[r2SCAN] CoCu (11-20) (P-6m2), 7.4 Å film: net moment = 0.90 μB/atom